Computed values

| Compound | Symmetry | Case | Functional | Remark | Result |
|---|---|---|---|---|---|
| wurtzite AlN | P63mc | Hf on Al's site next to a vacancy of Al, charge +1, spin 3/2, about Cs symmetry, nucleus: N with 3 Al at 1.87 to 1.89 Å, with the most spin, mean of 2 alike | r2SCAN on HSE06 geometries | the ground state is unsure; in a test radical the isotropic part was over 25% off the all-electron value | ¹⁴N isotropic hyperfine coupling constant 16.9 MHz; ¹⁴N anisotropic hyperfine constant b (A∥ = a + 2b) 12.3 MHz |
| hexagonal gallium nitride | - | gallium-site rhenium, charge +3, spin 1/2, about Cs symmetry, nucleus: N with 1 Re at 1.87 Å and 3 Ga at 2.05 to 2.11 Å, 1.87 Å from the atom with the most spin, mean of 2 alike | DFT-HSE06 | - | ¹⁴N isotropic hyperfine coupling constant -1.48 MHz; ¹⁴N anisotropic hyperfine constant b (A∥ = a + 2b) 3.27 MHz; ¹⁴N quadrupole coupling constant e²qQ/h -0.73 MHz; EFG asymmetry (Vxx − Vyy)/Vzz 0.65; N↑ − N↓ in the atom's Voronoi cell 0.048 electrons; net p-electron spin within the atom's projector augmented-wave sphere 0.018 electrons |
| cubic boron nitride (BN) | F-43m | boron-site vanadium, charge -1, spin 3/2, about C3v symmetry, nucleus: N with 3 B at 1.50 to 1.51 Å and 1 V at 1.86 Å, 1.86 Å from the atom with the most spin, mean of 3 alike | r2SCAN on HSE06 geometries | in a test radical the isotropic part was over 25% off the all-electron value | ¹⁴N isotropic hyperfine coupling constant -2.16 MHz; ¹⁴N anisotropic hyperfine constant b (A∥ = a + 2b) -0.27 MHz |